Simulation summary

At the r²SCAN + transition-state theory with a kT/h prefactor level, Si_2O≡Si dangling bond near the interface in Si(001)/SiO<sub>2</sub>/HfO<sub>2</sub> (0.5 Å into the Si from interface 4, the lower (001) face of Si against SiO2, total charge 0, reaction: Si-H + H′2 → Si-H′ + HH′) (remark: one path at one site in one model; the same calculation in HSE06 missed its lab check) shows a log10 of the ZPE-corrected reverse rate constant in s⁻¹ at 125 °C of -15.7 and a log10 of the ZPE-corrected reverse rate constant in s⁻¹ at 400 °C of -3.8.

According to r²SCAN + transition-state theory with a kT/h prefactor, V_O near the a-HfO<sub>2</sub>/a-InGaZnO<sub>4</sub> interface (1.9 Å into the amorphous HfO2 from interface 1, total charge +2, reaction: H in the O vacancy + H on a nearby anion → the vacancy + H2) (remark: one path at one site in one model; not checked against measurements) has a log10 of the ZPE-corrected reverse rate constant in s⁻¹ at 125 °C of 8.0 and a log10 of the ZPE-corrected reverse rate constant in s⁻¹ at 400 °C of 10.2.

At the r²SCAN + transition-state theory with a kT/h prefactor level, an O vacancy near the interface of amorphous SiO2 on amorphous InGaZnO4 (3.1 Å into the amorphous InGaZnO4 from interface 2, total charge +1, reaction: H in the O vacancy → the vacancy + H on a nearby anion) (remark: one path at one site in one model; the products have a lower arrangement; not checked against measurements) shows a log10 of the ZPE-corrected reverse rate constant in s⁻¹ at 125 °C of 8.0 and a log10 of the ZPE-corrected reverse rate constant in s⁻¹ at 400 °C of 10.3.

According to HISS + transition-state theory with a kT/h prefactor, vacant N site near the junction of Si<sub>3</sub>N<sub>4</sub> with the (001) surface of Si (0.1 Å into the Si from interface 1, total charge +2, reaction: H in the N vacancy → the vacancy + H on a nearby anion) (remark: one path at one site in one model; the products have a lower arrangement; not checked against measurements) has a log10 of the ZPE-corrected reverse rate constant in s⁻¹ at 125 °C of -2.8 and a log10 of the ZPE-corrected reverse rate constant in s⁻¹ at 400 °C of 3.8.

At the HISS + transition-state theory with a kT/h prefactor level, a near-interface N dangling bond with three Ga back bonds for SiO<sub>2</sub> on polar-oriented GaN (1.0 Å into the GaN from interface 2, the N face, (000-1), of GaN against SiO2, total charge 0, reaction: N• + H2 → N-H + H) (remark: one path at one site in one model; the products have a lower arrangement; not checked against measurements) shows a log10 of the ZPE-corrected reverse rate constant in s⁻¹ at 125 °C of -1.2 and a log10 of the ZPE-corrected reverse rate constant in s⁻¹ at 400 °C of 4.8.

At the HISS + transition-state theory with a kT/h prefactor level, three-coordinated Si defect (2 × Si, 1 × O neighbors) near the interface of Si(001) with SiO<sub>2</sub> (1.2 Å into the Si from interface 1, total charge 0, reaction: Si• + H2S → Si-SH + H) (remark: one path at one site in one model; the bonds that change differ from those named; the released atom ends up bonded, not free; not checked against measurements) shows a log10 of the ZPE-corrected reverse rate constant in s⁻¹ at 125 °C of -2.0 and a log10 of the ZPE-corrected reverse rate constant in s⁻¹ at 400 °C of 4.3.

According to HSE06 + transition-state theory with a kT/h prefactor, a Si dangling bond (backed by three Si, a centre of the Pb family) near the interface of (001) silicon with a Si<sub>4</sub>O<sub>5</sub>N<sub>2</sub> overlayer (0.9 Å into the Si from interface 1, total charge 0, reaction: Si-H + HF → Si-F + H2) (remark: one path at one site in one model; not checked against measurements) has a log10 of the ZPE-corrected reverse rate constant in s⁻¹ at 125 °C of -11.4 and a log10 of the ZPE-corrected reverse rate constant in s⁻¹ at 400 °C of -1.3.

According to r²SCAN+rVV10 + transition-state theory with a kT/h prefactor, a Si dangling bond (backed by two Si and one Ge) near the interface of HfO2/SiO2 on Si0.5Ge0.5(001) strained to Si (0.6 Å into the Si0.5Ge0.5 from interface 4, the lower (001) face of Si0.5Ge0.5 against SiO2, total charge 0, reaction: Si• + H2 → Si-H + H) (remark: one path at one site in one model; the released atom ends up bonded, not free; the products have a lower arrangement; the same calculation in HSE06 missed its lab check) has a log10 of the ZPE-corrected reverse rate constant in s⁻¹ at 125 °C of 5.4 and a log10 of the ZPE-corrected reverse rate constant in s⁻¹ at 400 °C of 8.7.

According to HSE06 + transition-state theory with a kT/h prefactor, V_O near the a-HfO<sub>2</sub>/a-SiO<sub>2</sub> interface (0.3 Å into the amorphous HfO2 from interface 1, total charge 0, reaction: the O vacancy + H2 → 2 H on its cations) (remark: one path at one site in one model; the H2 is bound to the site; not checked against measurements) has a log10 of the ZPE-corrected reverse rate constant in s⁻¹ at 125 °C of -3.9 and a log10 of the ZPE-corrected reverse rate constant in s⁻¹ at 400 °C of 3.2.

According to HSE06 + transition-state theory with a kT/h prefactor, a regular Ga-O bond near the interface of amorphous Al2O3 on amorphous InGa3Zn2O8 (0.9 Å into the amorphous InGa3Zn2O8 from interface 2, total charge 0, reaction: Ga-O + H2O → Ga-OH + H-O) (remark: one path at one site in one model; not checked against measurements) has a log10 of the ZPE-corrected reverse rate constant in s⁻¹ at 125 °C of 3.1 and a log10 of the ZPE-corrected reverse rate constant in s⁻¹ at 400 °C of 7.3.

At the RPBE + transition-state theory with a kT/h prefactor level, a Ge dangling bond backed by two Si and one Ge near the interface of SiO<sub>2</sub> on relaxed Si<sub>0.5</sub>Ge<sub>0.5</sub>(001) (0.5 Å into the Si0.5Ge0.5 from interface 2, total charge 0, reaction: Ge• + H2 → Ge-H + H) (remark: one path at one site in one model; the released atom ends up bonded, not free; the same calculation in HSE06 missed its lab check) shows a log10 of the ZPE-corrected reverse rate constant in s⁻¹ at 125 °C of 4.6 and a log10 of the ZPE-corrected reverse rate constant in s⁻¹ at 400 °C of 8.3.

According to HSE06 + transition-state theory with a kT/h prefactor, a regular O atom near the interface of amorphous Al2O3 on amorphous InGaZn4O7 (6.7 Å into the amorphous InGaZn4O7 from interface 2, total charge +1, reaction: O-H → H on another O, sought towards the channel's middle) (remark: one path at one site in one model; the products have a lower arrangement; not checked against measurements) has a log10 of the ZPE-corrected reverse rate constant in s⁻¹ at 125 °C of 7.8 and a log10 of the ZPE-corrected reverse rate constant in s⁻¹ at 400 °C of 10.1.

According to HSE06 + transition-state theory with a kT/h prefactor, an O vacancy near the interface of amorphous Al2O3 on amorphous In3GaZn2O8 (2.1 Å into the amorphous Al2O3 from interface 2, total charge +1, reaction: H in the O vacancy → the vacancy + H on a nearby anion) (remark: one path at one site in one model; the products have a lower arrangement; not checked against measurements) has a log10 of the ZPE-corrected reverse rate constant in s⁻¹ at 125 °C of 7.4 and a log10 of the ZPE-corrected reverse rate constant in s⁻¹ at 400 °C of 9.9.

At the r²SCAN+rVV10 + transition-state theory with a kT/h prefactor level, a near-interface N dangling bond with mixed back bonds (two Al, one Ga) for SiO<sub>2</sub> on polar-oriented Al<sub>0.25</sub>Ga<sub>0.75</sub>N (0.8 Å into the Al0.25Ga0.75N from interface 2, the N face, (000-1), of Al0.25Ga0.75N against SiO2, total charge 0, reaction: N• + H2 → N-H + H) (remark: one path at one site in one model; not checked against measurements) shows a log10 of the ZPE-corrected reverse rate constant in s⁻¹ at 125 °C of 6.4 and a log10 of the ZPE-corrected reverse rate constant in s⁻¹ at 400 °C of 9.3.

At the RPBE + transition-state theory with a kT/h prefactor level, vacant O site near the junction of GeO<sub>2</sub> with the (001) surface of Ge (0.6 Å into the amorphous GeO2 from interface 1, total charge 0, reaction: Ge-Ge + HF → Ge-F + H-Ge) (remark: one path at one site in one model; the bonds that change differ from those named; may include a change elsewhere in the stack; the products have a lower arrangement; not checked against measurements) shows a log10 of the ZPE-corrected reverse rate constant in s⁻¹ at 125 °C of -2.1 and a log10 of the ZPE-corrected reverse rate constant in s⁻¹ at 400 °C of 4.3.

According to HSE06 + transition-state theory with a kT/h prefactor, V_O near the a-HfO<sub>2</sub>/a-In<sub>3</sub>GaZn<sub>2</sub>O<sub>8</sub> interface (0.5 Å into the amorphous In3GaZn2O8 from interface 2, total charge +1, reaction: H in the O vacancy → the vacancy + H on a nearby anion) (remark: one path at one site in one model; the products have a lower arrangement; not checked against measurements) has a log10 of the ZPE-corrected reverse rate constant in s⁻¹ at 125 °C of 8.9 and a log10 of the ZPE-corrected reverse rate constant in s⁻¹ at 400 °C of 10.8.

At the r²SCAN + transition-state theory with a kT/h prefactor level, vacant O site near the junction of HfO<sub>2</sub> with the (001) surface of Si (1.1 Å into the amorphous HfO2 from interface 1, the upper (001) face of Si against HfO2, total charge +1, reaction: H in the O vacancy → the vacancy + H on a nearby anion) (remark: one path at one site in one model; the products have a lower arrangement; not checked against measurements) shows a log10 of the ZPE-corrected reverse rate constant in s⁻¹ at 125 °C of 1.7 and a log10 of the ZPE-corrected reverse rate constant in s⁻¹ at 400 °C of 6.5.

According to HISS + transition-state theory with a kT/h prefactor, a near-interface Ge dangling bond with three Ge–Si back bonds in the SiO<sub>2</sub>/unstrained Si<sub>0.75</sub>Ge<sub>0.25</sub>(001) system (0.5 Å into the Si0.75Ge0.25 from interface 2, total charge 0, reaction: Ge• + H2 → Ge-H + H) (remark: one path at one site in one model; the released atom ends up bonded, not free; the same calculation in HSE06 missed its lab check) has a log10 of the ZPE-corrected reverse rate constant in s⁻¹ at 125 °C of -0.4 and a log10 of the ZPE-corrected reverse rate constant in s⁻¹ at 400 °C of 5.3.

According to r²SCAN + transition-state theory with a kT/h prefactor, an O vacancy near the interface of amorphous Al2O3 on amorphous InGaZnO4 (6.6 Å into the amorphous InGaZnO4 from interface 2, total charge +2, reaction: H in the O vacancy + H on a nearby anion → the vacancy + H2) (remark: one path at one site in one model; not checked against measurements) has a log10 of the ZPE-corrected reverse rate constant in s⁻¹ at 125 °C of 7.1 and a log10 of the ZPE-corrected reverse rate constant in s⁻¹ at 400 °C of 9.7.

According to r²SCAN+rVV10 + transition-state theory with a kT/h prefactor, an O vacancy close to the interface of a HfO<sub>2</sub>/SiO<sub>2</sub> gate stack on Si<sub>0.75</sub>Ge<sub>0.25</sub>(001) biaxially strained to match Si (0.7 Å into the amorphous SiO2 from interface 1, the upper (001) face of Si0.75Ge0.25 against SiO2, total charge 0, reaction: Si-Si + H2 → Si-H + H-Si) (remark: one path at one site in one model; not checked against measurements) has a log10 of the ZPE-corrected reverse rate constant in s⁻¹ at 125 °C of -14.9 and a log10 of the ZPE-corrected reverse rate constant in s⁻¹ at 400 °C of -3.3.

At the r²SCAN + transition-state theory with a kT/h prefactor level, V_O near the a-HfO<sub>2</sub>/a-Al<sub>2</sub>O<sub>3</sub> interface (0.9 Å into the amorphous Al2O3 from interface 1, total charge +2, reaction: H in the O vacancy + H on a nearby anion → the vacancy + H2) (remark: one path at one site in one model; not checked against measurements) shows a log10 of the ZPE-corrected reverse rate constant in s⁻¹ at 125 °C of -14.5 and a log10 of the ZPE-corrected reverse rate constant in s⁻¹ at 400 °C of -3.0.

At the r²SCAN + transition-state theory with a kT/h prefactor level, V_O near the a-HfO<sub>2</sub>/a-InGa<sub>3</sub>Zn<sub>2</sub>O<sub>8</sub> interface (6.3 Å into the amorphous InGa3Zn2O8 from interface 1, total charge +1, reaction: H in the O vacancy → the vacancy + H on a nearby anion) (remark: one path at one site in one model; the products have a lower arrangement; not checked against measurements) shows a log10 of the ZPE-corrected reverse rate constant in s⁻¹ at 125 °C of 3.1 and a log10 of the ZPE-corrected reverse rate constant in s⁻¹ at 400 °C of 7.4.

At the HISS + transition-state theory with a kT/h prefactor level, a regular Al-Sn bond near the interface of amorphous Al2O3 on SnO(001) (0.7 Å into the SnO from interface 1, total charge 0, reaction: Al-Sn + H2O → Al-OH + H-Sn) (remark: one path at one site in one model; an end point may not be fully relaxed; not checked against measurements) shows a log10 of the ZPE-corrected reverse rate constant in s⁻¹ at 125 °C of -6.7 and a log10 of the ZPE-corrected reverse rate constant in s⁻¹ at 400 °C of 1.5.

At the RPBE + transition-state theory with a kT/h prefactor level, a Si dangling bond with mixed back-bonding (two C, one N) near nitrided-SiO<sub>2</sub>-covered 4H-SiC(11-20) (0.6 Å into the 4H-SiC from interface 1, total charge 0, reaction: Si• + HCl → Si-Cl + H) (remark: one path at one site in one model; the products have a lower arrangement; not checked against measurements) shows a log10 of the ZPE-corrected reverse rate constant in s⁻¹ at 125 °C of 6.2 and a log10 of the ZPE-corrected reverse rate constant in s⁻¹ at 400 °C of 9.2.